First-principles data

Calculations on GaB5P6 (P3m1) with GFN1-xTB (tight binding) yield a theoretical minimum direct energy gap of 0.192 eV.
Calculations on ZnMg<sub>2</sub>PbSe<sub>4</sub> (Pm) with HSE06 yield a theoretical minimum direct energy gap of 2.477 eV.
With TPSSh, we obtain for GeSi<sub>5</sub> (P2/c) a theoretical minimum direct energy gap of 1.049 eV.
Calculations on Cu2CdSnSeTe3 (Cm) (-3% uniaxial strain along [100]) with HSE12s yield a theoretical minimum direct energy gap of 0.636 eV.
Calculations on C<sub>12</sub>F<sub>8</sub>N<sub>4</sub>S<sub>2</sub> (C2/m) with LDA yield a theoretical minimum direct energy gap of 0.420 eV.
With revTPSS, we obtain for K2GeI6 (I4/m) a theoretical minimum direct energy gap of 0.543 eV.
With HSE06, we obtain for CuNCO (Cm) (under uniaxial strain of +2.4% in the [010] direction) a theoretical minimum direct energy gap of 4.360 eV.
With PBE0, we obtain for PbTe (P63/mmc) a theoretical minimum direct energy gap of 2.201 eV. In the lab, PbTe (rocksalt, Fm-3m) shows a smallest direct gap of 0.32 eV (300 K, direct).
Calculations on LiLuBaS<sub>2</sub>Te (Cmcm) with HSE06 yield a theoretical minimum direct energy gap of 2.078 eV.
With mBJ, we obtain for HfGeN2O (Cc) (-1.5% biaxial strain in the (001) plane) a theoretical minimum direct energy gap of 5.287 eV.
Calculations on BAl<sub>3</sub>P<sub>4</sub> (Amm2) with HSE06 yield a theoretical minimum direct energy gap of 1.796 eV and a harmonic mean of the directional hole effective masses of 0.337 m₀.
Calculations on Pb<sub>7</sub>S<sub>5</sub>Se<sub>2</sub> (C2/m) (-1.5% (001) biaxial strain) with LDA (remark: doubtful: the gap is so narrow that the bands may be crossed or inverted) yield a theoretical minimum direct energy gap of 0.186 eV.
With HSE06, we obtain for chalcopyrite ZnSiAs2 (I-42d) (-1.2% biaxial strain in the (110) plane) a theoretical minimum direct energy gap of 1.687 eV, an E<sub>strain</sub> of 3.500 meV/atom and an average in-plane stress (tensile positive) of -2.018 GPa. In experiments on unstrained ZnSiAs2 (I-42d), the smallest direct gap is 2.13 eV (300 K, A transition, electroreflectance).
Calculations on pyrite-type SiN<sub>2</sub> with r2SCAN yield a theoretical minimum direct energy gap of 6.352 eV.
With PBE0, we obtain for TiSn2PtSe8 (P2/m) a theoretical minimum direct energy gap of 1.322 eV.
Calculations on C<sub>2</sub>H<sub>9</sub>N<sub>4</sub>O<sub>4</sub>P (Cc) (P = 1 GPa) with HSE06+D3 yield a theoretical minimum direct energy gap of 6.552 eV.